{"formula": "tetragonal LuCo2Ge2 (100)", "sg": "I4/mmm", "case": "7.7 Å slab", "xc": "PBEsol", "surface energy [J/m2]": 2.0}
{"formula": "GaBiTe2", "sg": "R-3m", "case": "(10-10) surface, 5.1 Å film", "xc": "LDA", "remark": "doubtful: it includes the strain energy of another functional's geometry", "surface energy [J/m2]": 0.4}
{"formula": "tetragonal ZrPd2Zn2 (101)", "sg": "P4/mbm", "case": "10.6 Å slab", "xc": "rev-vdW-DF2", "remark": "doubtful: it includes the strain energy of another functional's geometry", "surface energy [J/m2]": 1.7}
{"formula": "tetragonal RhPd4Ni4 (100)", "sg": "I4/mmm", "case": "7.9 Å slab", "xc": "HSE12", "remark": "doubtful: it includes the strain energy of another functional's geometry", "surface energy [J/m2]": 1.2}
{"formula": "tetragonal ordered Mg0.5Hg0.5Se (110)", "sg": "I-42d", "case": "4.2 Å slab", "xc": "SevenNet-0 (machine-learned potential)", "surface energy [J/m2]": 0.2}
{"formula": "tetragonal W2MoGe3Si3 (110)", "sg": "I4mm", "case": "9.2 Å slab", "xc": "PBEsol", "surface energy [J/m2]": 2.2}
{"formula": "tetragonal Fe4Pd5 (110)", "sg": "I4/mmm", "case": "11.3 Å slab", "xc": "PET-OMat-S (machine-learned potential)", "surface energy [J/m2]": 2.0}
{"formula": "rhombohedral SrMg2Pt (11-20)", "sg": "R3m", "case": "13.8 Å slab", "xc": "LDA", "remark": "doubtful: it includes the strain energy of another functional's geometry", "surface energy [J/m2]": 0.8}